First-principles data

r²SCAN run on NbFePt3 [C2/c] finished: electrons per atom (filled shells, Nb 4d) = 4.2, band centre from the Fermi level (filled shells, Nb 4d) = -3.21 eV, electrons per atom (filled shells, Fe 3d) = 6.5, band centre from the Fermi level (filled shells, Fe 3d) = -3.25 eV, electrons per atom (filled shells, Pt 5d) = 8.9, band centre from the Fermi level (filled shells, Pt 5d) = -3.87 eV
r²SCAN run on YRh2Sb2 [P4/nmm] finished: electrons per atom (filled shells, Y 4d) = 2.0, band centre from the Fermi level (filled shells, Y 4d) = -2.39 eV, electrons per atom (filled shells, Rh 4d) = 8.5, band centre from the Fermi level (filled shells, Rh 4d) = -2.86 eV, electrons per atom (filled shells, Sb 5s) = 1.5, band centre from the Fermi level (filled shells, Sb 5s) = -10.44 eV
r²SCAN run on IrBi2CaO8 [No. 65] finished: electrons per atom (filled shells, O 2p) = 4.9, band centre from the Fermi level (filled shells, O 2p) = -3.44 eV
r2SCAN+rVV10 run on C9H8AgN5O3S2 [No. 4] finished: electrons per atom (filled shells, N 2p) = 3.1, band centre from the valence band top (filled shells, N 2p) = -4.86 eV, electrons per atom (filled shells, H 1s) = 0.6, band centre from the valence band top (filled shells, H 1s) = -6.23 eV, electrons per atom (filled shells, S 3p) = 3.8, band centre from the valence band top (filled shells, S 3p) = -3.25 eV
r2SCAN+rVV10 run on In2KRbI4 [No. 10] finished: electrons per atom (filled shells, Rb 4p) = 6.0, band centre from the valence band top (filled shells, Rb 4p) = -10.46 eV, electrons per atom (filled shells, K 3p) = 6.0, band centre from the valence band top (filled shells, K 3p) = -13.47 eV, electrons per atom (filled shells, In 5s) = 2.0, band centre from the valence band top (filled shells, In 5s) = -2.57 eV
r2SCAN+U run on Ac3Al2MoO9 [P-3m1] finished: electrons per atom (filled shells, Al 3p) = 0.6, band centre from the valence band top (filled shells, Al 3p) = -5.50 eV, electrons per atom (filled shells, Ac 6d) = 1.0, band centre from the valence band top (filled shells, Ac 6d) = -4.30 eV, electrons per atom (filled shells, Ac 5f) = 0.4, band centre from the valence band top (filled shells, Ac 5f) = -3.85 eV
r²SCAN run on Pt6CuIn [P4/mmm] finished: electrons per atom (filled shells, In 5p) = 2.1, band centre from the Fermi level (filled shells, In 5p) = -4.84 eV
r²SCAN run on AlRh14Ni [No. 123] finished: electrons per atom (filled shells, Ni 3d) = 8.7, band centre from the Fermi level (filled shells, Ni 3d) = -2.08 eV, electrons per atom (filled shells, Rh 4d) = 8.2, band centre from the Fermi level (filled shells, Rh 4d) = -3.05 eV, electrons per atom (filled shells, Al 3p) = 2.1, band centre from the Fermi level (filled shells, Al 3p) = -4.06 eV
r2SCAN+rVV10 run on MnH2C6O4S [No. 15] finished: electrons per atom (filled shells, Mn 3d) = 5.2, band centre from the valence band top (filled shells, Mn 3d) = -1.70 eV, electrons per atom (filled shells, H 1s) = 0.7, band centre from the valence band top (filled shells, H 1s) = -7.77 eV, electrons per atom (filled shells, C 2p) = 2.4, band centre from the valence band top (filled shells, C 2p) = -6.27 eV
r²SCAN run on Pd8SiBi2 [No. 12] finished: electrons per atom (filled shells, Bi 6p) = 3.2, band centre from the Fermi level (filled shells, Bi 6p) = -4.13 eV
r²SCAN run on Co2ZrIn [Fm-3m] finished: electrons per atom (filled shells, Co 3d) = 7.8, band centre from the Fermi level (filled shells, Co 3d) = -2.21 eV, electrons per atom (filled shells, Zr 4d) = 3.3, band centre from the Fermi level (filled shells, Zr 4d) = -2.48 eV, electrons per atom (filled shells, In 5s) = 1.2, band centre from the Fermi level (filled shells, In 5s) = -6.85 eV
r2SCAN+rVV10 run on Ce2CaK3S6 [No. 12] finished: electrons per atom (filled shells, K 3p) = 6.0, band centre from the Fermi level (filled shells, K 3p) = -13.74 eV, electrons per atom (filled shells, Ce 5d) = 2.0, electrons per atom (filled shells, Ce 4f) = 1.1, band centre from the Fermi level (filled shells, Ce 4f) = -0.91 eV, electrons per atom (filled shells, S 3p) = 4.9
r2SCAN+rVV10 run on AlAcBaTe4 [No. 11] finished: electrons per atom (filled shells, Ba 5p) = 6.0, band centre from the valence band top (filled shells, Ba 5p) = -13.69 eV, electrons per atom (filled shells, Al 3p) = 1.9, electrons per atom (filled shells, Ac 6d) = 1.8, electrons per atom (filled shells, Ac 5f) = 0.4, band centre from the valence band top (filled shells, Ac 5f) = -3.10 eV
r²SCAN run on BaCm2Si2S8 [No. 9] finished: electrons per atom (filled shells, S 3p) = 4.7, band centre from the valence band top (filled shells, S 3p) = -2.10 eV
r²SCAN run on ZnPtCoHf [No. 216] finished: electrons per atom (filled shells, Zn 3d) = 10, band centre from the Fermi level (filled shells, Zn 3d) = -7.26 eV
r2SCAN+rVV10 run on BiCu [No. 51] finished: electrons per atom (filled shells, Cu 3d) = 9.8, band centre from the Fermi level (filled shells, Cu 3d) = -3.19 eV, electrons per atom (filled shells, Bi 6s) = 1.9, band centre from the Fermi level (filled shells, Bi 6s) = -10.94 eV, electrons per atom (filled shells, Bi 6p) = 3.3, band centre from the Fermi level (filled shells, Bi 6p) = -3.11 eV
r²SCAN run on Na2SeO4 [No. 70] finished: electrons per atom (filled shells, Se 4p) = 1.4, band centre from the valence band top (filled shells, Se 4p) = -4.96 eV, electrons per atom (filled shells, O 2p) = 5.0, band centre from the valence band top (filled shells, O 2p) = -1.88 eV
r²SCAN run on Fe4V2GeSi [No. 123] finished: electrons per atom (filled shells, V 3d) = 4.0, band centre from the Fermi level (filled shells, V 3d) = -2.73 eV, electrons per atom (filled shells, Fe 3d) = 7.0, band centre from the Fermi level (filled shells, Fe 3d) = -2.41 eV, electrons per atom (filled shells, Ge 4s) = 1.4, band centre from the Fermi level (filled shells, Ge 4s) = -10.62 eV
r2SCAN+rVV10 run on Al2(SeO3)3·6H2O [P-62c] finished: electrons per atom (filled shells, O 2p) = 5.0, band centre from the valence band top (filled shells, O 2p) = -3.10 eV
r²SCAN run on IrMn4V5 [No. 123] finished: electrons per atom (filled shells, V 3d) = 3.9, band centre from the Fermi level (filled shells, V 3d) = -2.09 eV, electrons per atom (filled shells, Mn 3d) = 5.8, band centre from the Fermi level (filled shells, Mn 3d) = -2.57 eV, electrons per atom (filled shells, Ir 5d) = 8.0, band centre from the Fermi level (filled shells, Ir 5d) = -3.99 eV
r²SCAN run on Au4AgCu [No. 65] finished: electrons per atom (filled shells, Cu 3d) = 9.8, band centre from the Fermi level (filled shells, Cu 3d) = -2.33 eV, electrons per atom (filled shells, Ag 4d) = 9.8, band centre from the Fermi level (filled shells, Ag 4d) = -4.76 eV, electrons per atom (filled shells, Au 5d) = 9.8, band centre from the Fermi level (filled shells, Au 5d) = -4.36 eV
r²SCAN run on NiSi2P3 [No. 44] finished: electrons per atom (filled shells, Ni 3d) = 8.9, band centre from the Fermi level (filled shells, Ni 3d) = -2.00 eV, electrons per atom (filled shells, Si 3p) = 2.5, electrons per atom (filled shells, P 3p) = 3.7, band centre from the Fermi level (filled shells, P 3p) = -4.46 eV
r²SCAN run on Ga3Cu2Ti2 [No. 63] finished: electrons per atom (filled shells, Ti 3d) = 3.0, band centre from the Fermi level (filled shells, Ti 3d) = -1.58 eV, electrons per atom (filled shells, Cu 3d) = 9.7, band centre from the Fermi level (filled shells, Cu 3d) = -3.37 eV, electrons per atom (filled shells, Ga 4s) = 1.1, band centre from the Fermi level (filled shells, Ga 4s) = -6.74 eV
r²SCAN run on LaYPtGa [Amm2] finished: electrons per atom (filled shells, La 5d) = 2.2, band centre from the Fermi level (filled shells, La 5d) = -2.13 eV, electrons per atom (filled shells, La 4f) = 0.2, band centre from the Fermi level (filled shells, La 4f) = -1.86 eV, electrons per atom (filled shells, Y 4d) = 1.8, band centre from the Fermi level (filled shells, Y 4d) = -2.02 eV
r²SCAN run on Ni2FeV [No. 123] finished: electrons per atom (filled shells, V 3d) = 3.9, band centre from the Fermi level (filled shells, V 3d) = -2.64 eV, electrons per atom (filled shells, Fe 3d) = 6.7, band centre from the Fermi level (filled shells, Fe 3d) = -3.26 eV, electrons per atom (filled shells, Ni 3d) = 8.8, band centre from the Fermi level (filled shells, Ni 3d) = -2.51 eV
r2SCAN+rVV10 run on C9H13FN6O3 [No. 2] finished: electrons per atom (filled shells, N 2p) = 3.8, band centre from the valence band top (filled shells, N 2p) = -5.28 eV, electrons per atom (filled shells, F 2p) = 5.2, band centre from the valence band top (filled shells, F 2p) = -6.41 eV
r²SCAN run on FeDyC2 [No. 38] finished: electrons per atom (filled shells, Dy 5d) = 2.0, band centre from the Fermi level (filled shells, Dy 5d) = -3.64 eV, electrons per atom (filled shells, Fe 3d) = 6.6, band centre from the Fermi level (filled shells, Fe 3d) = -2.56 eV, electrons per atom (filled shells, C 2p) = 3.3, band centre from the Fermi level (filled shells, C 2p) = -5.06 eV
r²SCAN run on AgPtMg4 [No. 12] finished: electrons per atom (filled shells, Pt 5d) = 9.5, band centre from the Fermi level (filled shells, Pt 5d) = -3.33 eV, electrons per atom (filled shells, Ag 4d) = 9.9, band centre from the Fermi level (filled shells, Ag 4d) = -5.41 eV
r²SCAN run on NpBeBaN3 [No. 2] finished: electrons per atom (filled shells, Ba 5p) = 5.9, band centre from the valence band top (filled shells, Ba 5p) = -12.95 eV, electrons per atom (filled shells, Np 6d) = 1.8, band centre from the valence band top (filled shells, Np 6d) = -3.41 eV, electrons per atom (filled shells, Np 5f) = 3.8, band centre from the valence band top (filled shells, Np 5f) = -1.23 eV
r²SCAN run on Pt4Sr2Si3Sb [No. 115] finished: electrons per atom (filled shells, Pt 5d) = 9.1, band centre from the Fermi level (filled shells, Pt 5d) = -4.01 eV, electrons per atom (filled shells, Si 3p) = 3.0, band centre from the Fermi level (filled shells, Si 3p) = -3.87 eV, electrons per atom (filled shells, Sb 5s) = 1.6, band centre from the Fermi level (filled shells, Sb 5s) = -10.25 eV
r2SCAN+rVV10 run on Na2HgAuBr6 [P1] finished: electrons per atom (filled shells, Hg 5d) = 9.9, band centre from the valence band top (filled shells, Hg 5d) = -6.76 eV, electrons per atom (filled shells, Au 5d) = 9.4, band centre from the valence band top (filled shells, Au 5d) = -3.53 eV, electrons per atom (filled shells, Br 4p) = 5.5, band centre from the valence band top (filled shells, Br 4p) = -2.53 eV
r²SCAN run on GaAg2SrF8 [No. 10] finished: electrons per atom (filled shells, F 2p) = 5.6, band centre from the valence band top (filled shells, F 2p) = -3.46 eV